Calculated properties

Crystal  Space group  System  Method  Remark  Result
HN(CH3)2* dissociation to CH3NHCH2* + H* at the (111) surface of iridium  -  -  rev-vdW-DF2  this method missed its lab check  activation energy from the adsorbed reactant 0.77 eV; transition-state energy referenced to the vapor-phase reactant -0.79 eV
NiSi  Pnma, #62  freestanding (001) thin film (t = 1.11 nm), 16 atomic layers, both faces Si-terminated and cut 0.59 Å above the next Ni layer, 300 K, current along [010]  r2SCAN meta-GGA  not checked against measurements  ballistic Landauer conductance per unit width at μ − EF = -0.2 eV 7.11 G₀/nm; ballistic Landauer conductance per unit width at μ − EF = -0.1 eV 6.57 G₀/nm; ballistic Landauer conductance per unit width at μ − EF = +0.1 eV 7.60 G₀/nm; ballistic Landauer conductance per unit width at μ − EF = +0.2 eV 8.33 G₀/nm
β-Si3N4(0001) surface with 6.0 NH2/nm² and 6.0 NH/nm²  -  reaction N-HfCl3* + NH3 + NH3 → N-HfCl2(NH2)* + NH3·HCl (co-reactant's ligand exchange; following N-H* + HfCl4 → N-HfCl3* + HCl; the grafted Hf is bonded to one N and three NH2 of the surface), 1.50 nm² cell  transition-state theory on rev-vdW-DF2//r²SCAN+rVV10  r2SCAN+rVV10 missed its lab check on barriers; the products lie above the transition state  log10 k_ads→TS (k in s⁻¹) at 100 °C 1.8; log10 k_ads→TS (k in s⁻¹) at 200 °C 3.6; log10 k_ads→TS (k in s⁻¹) at 300 °C 4.8; log10 k_ads→TS (k in s⁻¹) at 400 °C 5.6
methyl-modified amorphous SiO2 (SiOCH surrogate, 2.8 Si-CH3 and 1.4 OH groups/nm²) with O-H* converted to O-MoOCl3* by MoOCl4 through HCl elimination  -  reaction MoOCl3* + H2 → MoHOCl2* + HCl, 1.45 nm² cell, gas at 10 Pa  transition-state theory on ωB97M-V//r²SCAN+rVV10  not checked against measurements; one patch of a glass that a learned potential made; the reference surface relaxed to a lower form; the slab may have a lower form  Arrhenius activation energy Ea with the adsorbed state as initial state, T = 250 °C 1.27 eV; log k (base 10, k in s⁻¹) for the surface reaction from the adsorbed state at 250 °C -2.3; log10 of the backward rate constant (s⁻¹) at 250 °C 2.9; Arrhenius activation energy for product desorption into the gas phase at 250 °C 0.14 eV; log10(k_des/s⁻¹) of the gaseous product at 250 °C 12.8; base-10 logarithm of the reactive sticking coefficient, 250 °C -14.8
InGaZnO4 quenched into the amorphous state at 270 K ps⁻¹  -  In atom (bonded to 5 O; 3.09 Å from the defect) at interstitial H (charge +1; as a hydroxyl; nearest metals In at 2.7 Å, Zn at 2.8 Å, In at 2.8 Å, In at 3.1 Å and In at 3.1 Å)  r2SCAN meta-GGA  such values missed their lab check, which had only other elements; a learned potential made the glass; includes a lasting rearrangement of the glass  ¹¹⁵In quadrupole coupling C_Q (eQV_zz/h) 315 MHz; EFG asymmetry parameter η 0.15
Mo(110) surface with a 1/2 ML (2×1) oxygen overlayer in threefold sites  -  N atom (bonded to 2 H, and to 2 Mo of the surface) of intact adsorbed NH2, coverage 0.89 per nm²  r²SCAN ΔSCF on r²SCAN+rVV10 geometries  -  N 1s core-level binding energy relative to EF (calibrated against one experimental peak) 398.02 eV
Gd_Hf–V_O pair at the 180° (010) DW in polar o-phase HfO2 (Pca2_1)  -  with the tetragonal pattern reversed and the polar layers in register, which is locally Pbca, charge +1, defect at (0, 0, 0) and (0.25, -0.25, 0.25) of the non-polar parent's cell, 3-fold O site, one defect per 53 Å² of wall  LDA on r²SCAN+rVV10 geometries  not checked against measurements; uncorrected for its images' field, which can attract the wall  energy of attraction between the defect and the domain wall (negative if they repel) 0.040 eV; magnitude of ΔE between the domains on either side of the wall 0.000 eV
gas-phase ion-pair formation e⁻ + SiEtCl → SiCl⁻ + C2H5⁺ + e⁻  -  -  r²SCAN-D4//ωB97X-D3(BJ)  not checked against measurements  0 K thermochemical limit for the reaction 9.60 eV
SiMe3(NHSiMe3) adsorbed on a free monolayer of MoS2, with one top S in 16 missing  -  coverage 0.72 per nm², intact  ωB97M-V//r²SCAN+rVV10  not checked against measurements  binding energy to the surface (negative if bound) -0.78 eV
bare Ru(0001)  -  reaction [C7H5O]* + HfCp(NMe2)3 → NMe2* + [C7H5O]Hf(C5H5)(NMe2)2* (HfCp(NMe2)3 = (cyclopentadienyl)tris(dimethylamido)hafnium) at a full inhibitor layer of benzaldehyde (bound by benzaldehyde → C7H5O* + ½ H2; 2.5 per nm²), 1.57 nm² cell, gas at 10 Pa  transition-state theory on rev-vdW-DF2//r²SCAN+rVV10  not checked against measurements; a higher saddle may lie on the way; a surface atom is drawn up, over an unknown barrier; from a constrained structure, not a true saddle; the product can fall back, so it assumes a further step that takes 1 s; with estimated vibrations  lg(r_net / s⁻¹) per site, competing pathways excluded, T = 150 °C -34.3; lg(r_net / s⁻¹) per site, competing pathways excluded, T = 250 °C -31.7; lg(r_net / s⁻¹) per site, competing pathways excluded, T = 350 °C -29.8
fluorinated (-111)-oriented slab of monoclinic HfO2 with 18.3 × 10¹⁴ fluorine atoms per cm²  -  etch step *HfF4 + HCl(g) → *HfF4-Cl + H (on 1 O) (HCl splitting its H-Cl bond), at a site where one Hf atom starts bonded to O at 1.96, O at 1.98, O at 2.22, F at 2.01, F at 2.05, F at 2.14, F at 2.34 Å, 1.31 nm² cell  transition-state theory on rev-vdW-DF2//r²SCAN+rVV10  not checked against measurements; the surface is metastable, as it has a lower form  common logarithm of the reaction frequency per free site in s⁻¹ at 25 °C, gas supplied at 1 Torr -13.2; common logarithm of the reaction frequency per free site in s⁻¹ at 250 °C, gas supplied at 1 Torr -6.6; common logarithm of the reaction frequency per free site in s⁻¹ at 600 °C, gas supplied at 1 Torr -3.0; log10 k_ads→TS (s⁻¹) at 25 °C, adsorbed state as reactant -7.2; log10 k_ads→TS (s⁻¹) at 250 °C, adsorbed state as reactant 1.1
the gas-phase ion-pair formation e⁻ + IrCp(NH3) → Ir(NH3)⁺ + Cp⁻ + e⁻  -  -  r²SCAN-D4//ωB97X-D3(BJ)  not checked against measurements  0 K thermochemical limit for the reaction 8.86 eV